First-principles data

Compound, Space group, System, Method, Result
cubic BN, -, "biaxial ε∥ = +2%, (001) plane", GFN1-xTB (tight binding), total energy per atom referenced to zero strain 11.95 meV per atom; average of the two in-plane principal stresses (tension taken as positive) 15.81 GPa
cotunnite (PbCl₂), Pnma, uniaxially strained by -0.8% along [100], DFT (PBEsol), total energy per atom referenced to zero strain 0.159 meV per atom; stress along the uniaxial loading direction (positive for tension) -0.248 GPa
Sr₂Cl₂BrI, R3m, "biaxial ε∥ = +3.6%, (0001) plane", DFT (PBE), calculated bandgap energy 4.41 eV
AlIn₃Sb₄, Pmm2, -, DFT (PBE), volume per atom 34.8 Å^3/atom
In₅N₂P₂As, I4̄m2, "biaxial ε∥ = +2%, (001) plane", DFT (PBEsol), unit cell dimension a 4.023 Å; cell length c 26.85 Å; crystallographic density Dx 5.648 g/cm³; average distance from each atom to its closest neighbor 2.370 Å; d_min(P–first shell) 2.515 Å; longest P bond length in the first coordination shell 2.516 Å
LiGa₃, Pm3̄m, "biaxial ε∥ = -1.6%, (111) plane", DFT (PBE), lowest zone-centre optic mode frequency (negative when imaginary) 91.02 cm-1
Pb3VN3, Cmcm, -, LAK, calculated bandgap energy 0.00 eV
Li₂AuAsTe₄, P4̄2m, "-2.4% (110) biaxial strain, out-of-plane dimension fixed", DFT (PBEsol), calculated bandgap energy 0.00 eV